molybdenum (Im-3m), stretched along [111] with all other stress components relaxed to a constant 2 GPa hydrostatic tension, stress and strain in excess of their hydrostatic values; r²SCAN; separation of the neighboring molybdenum atoms pulled apart most under tensile loading to 12.5% strain: 3.078 angstrom; separation of the neighboring molybdenum atoms pulled apart most under tensile loading to 15% strain: 3.146 angstrom; separation of the neighboring molybdenum atoms pulled apart most under tensile loading to 17.5% strain: 3.215 angstrom; separation of the neighboring molybdenum atoms pulled apart most under tensile loading to 20% strain: 3.283 angstrom